Calculated properties

Q: What does LDA give for a (001) film of MoNi2 (about 8 Å thick ({0001} on the underlying hexagonal axes), with Pd for the outermost Ni) (remark: doubtful: the average over energy may be far from the value at the Fermi level itself, and can even change the other way)?
A: The density of states within about 0.2 eV of the Fermi level is 0.927 states/eV per atom.

Task: estimate the PBEsol result for Ca4ZnCdN4 (space group Cmmm).
Answer: hole mass (harmonic mean over directions) 0.667 m_e, shear modulus (Hill average) 46.53 GPa, Young's modulus (Hill average) 118.0 GPa, highest zone-centre vibration of the computed cell 639.3 cm⁻¹, energy of mixing from Ca2ZnN2 and Ca2CdN2 in the I4/mmm structure 7.077 meV/atom and Poisson's ratio (Hill average) 0.269

Q: What does PET-MAD-S 1.6 (machine-learned potential) give for Si substituting for In in orthorhombic InN6Sc3Y2 (space group Pmmm, #47) (1 in 4)?
A: The substitution energy is -0.76 eV.

Q: What does WC give for TlIn4I5 (space group Immm) (remark: doubtful)?
A: The hole mass (harmonic mean over directions) is 0.291 m_e.

Task: estimate the r2SCAN result for the neutral O self-interstitial in cubic Cs3FO4S (space group P-43m, #215) (36-atom cell).
Answer: calculated widest gap near the Fermi level 3.222 eV and calculated gap between filled and empty levels 0.000 eV

Task: estimate the PBEsol+D3(BJ) result for the (110) facet of monoclinic Cs2STe2Zn2 (space group C2/m, #12) (8.2 Å film) (remark: doubtful: it includes the strain energy of another functional's geometry).
Answer: surface energy 0.39 J/m²

Q: What does PBEsol give for the (11-20) surface of Al5P3AsSb (space group R3m) (4.0 Å film)?
A: The electron affinity is 3.84 eV.

Q: What does PET-OMAD-S (machine-learned potential) give for tetragonal NbSi2Ta2 (space group P4/mbm, #127)?
A: The elastic constant C44 is 120.3 GPa, the highest zone-centre vibration of the computed cell is 465.3 cm⁻¹, the energy of mixing from Nb3Si2 and Ta3Si2 in the P4/mbm structure is 10.49 meV/atom, the Poisson's ratio (Hill average) is 0.264, the longitudinal speed of sound in a polycrystal is 5.546 km/s and the transverse speed of sound in a polycrystal is 3.140 km/s.

Task: estimate the LDA result for Cs2MgBr4 (space group I4/mmm).
Answer: energy of formation -2.15 eV per atom

Q: What does HSE06 give for tetragonal AgAlMg6 (space group I4/mmm, #139)?
A: The density of states within about 0.2 eV of the Fermi level is 0.310 states/eV per atom.

Task: estimate the r2SCAN result for the (100) facet of tetragonal InMgPt2 (space group I4/mmm, #139) (6.2 Å film).
Answer: mean distance to the nearest neighbour 2.717 Å, distance between the film's outermost nuclei 4.891 Å and shortest distance between two atoms 2.592 Å

Q: What does r2SCAN give for a neutral Hf-on-Rh antisite defect in tetragonal AuHf4Rh (space group P4/mmm, #123) (24-atom cell, from the pure elements)?
A: The defect formation energy is 3.85 eV.